{"formula": "bare Mo(110)", "case": "surface Mo atom (bonded to 10 Mo, and to Si of the adsorbate; level with the adsorbate-free surface's top heavy atom) beside reacted SiH2Cl2 (split into SiH2 (on Mo) and 2 × Cl (on Mo)), coverage 0.89 per nm²", "xc": "r2SCAN+rVV10", "remark": "other products may be lower", "shortest bond length Mo-Mo [Å]": 2.61, "longest bond length Mo-Mo [Å]": 3.27, "bond length Mo-Si (to the adsorbate) [Å]": 2.47}